DFT results

orthorhombic GaYBa2S5 (space group Cmc2_1) was studied in r²SCAN+rVV10, where its formation energy equals -2.07 eV/atom.